Simulation summary

Crystal; Symmetry; Functional; Effective mass of electrons [mₑ]
CdN6; C2; r²SCAN; 0.79